With PBEsol (partly with r2SCAN force constants) + T-matrix and Boltzmann transport, we obtain for manganese substituting for carbon in 3C-silicon carbide [F-43m] (q = +2, spin moment 3 μB, Mn relaxed off-site into an interstitial-vacancy-like configuration, defect density 1e20 cm⁻³, without phonon-carrier scattering) (remark: the same calculation in r2SCAN missed its lab check on dopants that give free carriers; the defect's scattering is probably a little low; leaves out scattering by the defect's spin or reorientation; from a small supercell, whose images affect the defect strongly) a mean phonon-defect scattering rate from the force-constant change alone (2 THz) of 0.89 ns⁻¹, a mean phonon-defect scattering rate from the force-constant change alone (3 THz) of 8.1 ns⁻¹, a mean phonon-defect scattering rate from the force-constant change alone (4 THz) of 99 ns⁻¹, a mean phonon-defect scattering rate from the force-constant change alone (6 THz) of 110 ns⁻¹, a mean phonon-defect scattering rate from the force-constant change alone (8 THz) of 170 ns⁻¹ and a mean phonon-defect scattering rate from the force-constant change alone (12 THz) of 160 ns⁻¹. With r2SCAN + T-matrix and Boltzmann transport, we obtain for Ni on Al's site in wurtzite AlN [P63mc] (neutral, 3 unpaired electrons, 1e20 defects/cm³) (remark: this method missed its lab check; leaves out scattering by the defect's spin or reorientation) a mean phonon-defect scattering rate from the force-constant change alone (2 THz) of 0.065 ns⁻¹, a mean phonon-defect scattering rate from the force-constant change alone (3 THz) of 0.32 ns⁻¹, a mean phonon-defect scattering rate from the force-constant change alone (4 THz) of 1.0 ns⁻¹, a mean phonon-defect scattering rate from the force-constant change alone (6 THz) of 7.3 ns⁻¹, a mean phonon-defect scattering rate from the force-constant change alone (8 THz) of 41 ns⁻¹ and a mean phonon-defect scattering rate from the force-constant change alone (12 THz) of 35 ns⁻¹.